Simulation summary

Formula, Space group, Method, Modulus of rigidity [GPa], Young's modulus [GPa], Transverse contraction ratio, Theoretical density [g/cc], B [GPa], Universal elastic anisotropy index
PdPtB, Pmn2₁, r²SCAN, 46.6, 130, 0.40, 13.4, 209, 2.7
BaCu₂Sb₂, P4/nmm, r²SCAN, 27.6, 72.4, 0.31, 7.14, 63.3, 0.16